Calculated properties

PET-OMAD-S (machine-learned potential) predicts that CsCl-type ScPd has a modulus of rigidity (Hill average) of 36.48 GPa, a Hill Young's modulus E_H of 98.80 GPa, an elastic tensor component C11 of 146.0 GPa, an elastic tensor component C12 of 96.53 GPa, an elastic tensor component C44 of 47.34 GPa and a Voigt-Reuss-Hill Poisson ratio ν_VRH of 0.354.
HSE06 gives Be2 Cd1 S2 Se2 Te2 Zn3 [P1] a modulus of rigidity (Hill average) of 30.89 GPa, a Hill Young's modulus E_H of 79.34 GPa, a highest Γ-point phonon frequency of the simulation cell of 495.7 cm-1, a mixing energy relative to Be2Zn3CdSe4Te2 and Be2Zn3CdS4Te2 in the P1 structure of 13.63 meV/atom, a Voigt-Reuss-Hill Poisson ratio ν_VRH of 0.284 and a longitudinal wave velocity of the polycrystalline aggregate of 4.548 km s⁻¹.